First-principles data

formula & space group & theory & theoretical band gap [eV] \\
\hline
Mg$_{5}$ZnO$_{6}$ & Cmmm & PBEsol+D3(BJ) & 2.82 \\